{"compound": "Fe", "space_group": "Fm-3m", "method": "PBEsol", "remark": "doubtful", "mass density [g/cm³]": 9.399, "average nearest-neighbor distance ⟨dNN⟩ [Å]": 2.407, "a-axis lattice constant [Å]": 3.405, "mean distance between the iron site and the 12 closest atoms [Å]": 2.407, "measured": "a = 3.59 Å (fcc, metastable fcc phase); Fe (bcc, Im-3m): density 7.8 g/cm³"}